Computed values

compound; symmetry; system; method; remark; result
β-silicon nitride; -; S at the N position, charge -2, spin 1/2, on the N site with 3 Si at a mean 1.74 Å, about C1 symmetry, nucleus: Si with 4 N at 1.69 to 1.75 Å, 5.46 Å from the atom with the most spin; r2SCAN on HSE06 geometries; this charge is never the stable one; Voronoi spin population of the atom 0.005 electrons
4H-silicon carbide; -; O interstitial, 4H polytype, charge -1, spin 1/2, about Cs symmetry, nucleus: Si with 1 O at 1.63 Å and 3 C at 1.86 to 1.88 Å, with the most spin; r2SCAN on HSE06 geometries; "this charge is never the stable one; probably depends on the cell's size"; Voronoi spin population of the atom 0.199 electrons
low quartz (silica); -; complex of F at the O position and an O vacancy, charge 0, spin 1/2, about C1 symmetry, nucleus: Si with 3 O at 1.62 to 1.63 Å and 1 Si at 2.40 Å, 2.4 Å from the atom with the most spin; PBEsol on HSE06 geometries; -; Voronoi spin population of the atom 0.110 electrons
zinc-blende Si₀.₅Ge₀.₅; F4̄3m; complex of P at the Ge position and a Si vacancy, an ordered alloy, charge -2, spin 1/2, about Cs symmetry, nucleus: Ge with 3 Si at 2.42 to 2.47 Å, with the most spin, mean of 2 alike; HSE06; -; "Voronoi spin population of the atom 0.207 electrons; PAW-sphere s spin population of the atom 0.059 electrons; p-orbital spin population in the atom's PAW sphere 0.079 electrons"
diamond cubic silicon; Fd3̄m; Ir interstitial, charge 0, spin 1/2, about Cs symmetry, nucleus: Si with 4 Si at 2.33 to 2.52 Å and 1 Ir at 2.44 Å, 3.96 Å from the atom with the most spin, mean of 2 alike; HSE06; -; "Voronoi spin population of the atom 0.026 electrons; PAW-sphere s spin population of the atom -0.001 electrons; p-orbital spin population in the atom's PAW sphere 0.005 electrons; d contribution to the site's PAW-sphere spin magnetisation 0.003 electrons"
baddeleyite-type hafnium oxide; -; complex of Sn at the Hf position and a H interstitial, charge 0, spin 1/2, about C1 symmetry, nucleus: Hf with 7 O at 2.06 to 2.23 Å, 3.95 Å from the atom with the most spin; HSE06; this charge is never the stable one; "Voronoi spin population of the atom 0.007 electrons; d contribution to the site's PAW-sphere spin magnetisation 0.006 electrons"
HfSiO₄ (hafnium silicate); I4₁/amd; complex of a Hf vacancy and an O vacancy, charge -3, spin 1/2, about Cs symmetry, nucleus: Hf with 8 O at 2.11 to 2.26 Å, 3.65 Å from the atom with the most spin; r2SCAN on HSE06 geometries; -; Voronoi spin population of the atom 0.013 electrons
alpha-alumina; -; complex of an O interstitial and an O interstitial, charge +1, spin 1/2, about C1 symmetry, nucleus: Al with 5 O at 1.77 to 2.11 Å, 2.48 Å from the atom with the most spin; DD-PBE0 on HSE06 geometries; -; Voronoi spin population of the atom -0.003 electrons
m-zirconia; -; complex of N at the O position and a H interstitial, charge -1, spin 1/2, on the O site with 3 Zr at a mean 2.09 Å, about C1 symmetry, nucleus: Zr with 7 O at 2.03 to 2.30 Å, 3.97 Å from the atom with the most spin; HSE06; this charge is never the stable one; "Voronoi spin population of the atom 0.026 electrons; PAW-sphere s spin population of the atom 0.002 electrons; d contribution to the site's PAW-sphere spin magnetisation 0.021 electrons"
cubic gallium arsenide; -; complex of an As vacancy and a H interstitial, charge -1, spin 1/2, about C1 symmetry, nucleus: Ga with 1 H at 1.58 Å and 3 As at 2.44 to 2.47 Å, 3.92 Å from the atom with the most spin; PBEsol on HSE06 geometries; this charge is never the stable one; Voronoi spin population of the atom 0.013 electrons
A-lanthanum oxide; -; complex of an O vacancy and an O vacancy, charge -2, spin 1, on the O site with 6 La at a mean 2.73 Å and the O site with 4 La at a mean 2.39 Å, about Cs symmetry, nucleus: La with 6 O at 2.34 to 2.73 Å, 6.73 Å from the atom with the most spin, mean of 2 alike; HSE06; -; "Voronoi spin population of the atom 0.010 electrons; p-orbital spin population in the atom's PAW sphere 0.001 electrons; d contribution to the site's PAW-sphere spin magnetisation 0.002 electrons"
wurtzite ZnO; P63mc; N on O's site, charge +1, spin 1, about C1 symmetry, nucleus: Zn with 3 O at 1.93 to 1.96 Å and 1 N at 2.01 Å, 2.01 Å from the atom with the most spin, mean of 2 alike; PBEsol on HSE06 geometries; this charge is never the stable one; Voronoi spin population of the atom 0.047 electrons